Compound & Space group & System & Theory & Result \\
\hline
Ni$_{4}$PtCoW$_{6}$ & Amm2, no. 38 & (100) biaxial strain, ε$_{∥}$ = -4.5%, ε$_{⊥}$ = 0 & vdW-DF-cx & density of states within about 0.4 eV of the Fermi level 0.744 states/eV per atom \\
RuIrMnTi & P$\bar{4}$3m, no. 215 & - & PBEsol & density of states within about 0.4 eV of the Fermi level 0.680 states/eV per atom; spin polarisation near the Fermi level 69.52 %; shear modulus (Hill average) 102.8 GPa; Young's modulus (Hill average) 269.0 GPa; highest zone-centre vibration of the computed cell 346.3 cm⁻¹; largest spin moment on one atom 3.447 μB \\
Nb$_{3}$HfO$_{8}$ & R$\bar{3}$m, no. 166 & -2% (0001) biaxial strain & HSE06 & density of states within about 0.4 eV of the Fermi level 0.719 states/eV per atom \\
SnIn4Te7 & P-3m1 & - & v2-sregTM & density of states within about 0.4 eV of the Fermi level 0.307 states/eV per atom \\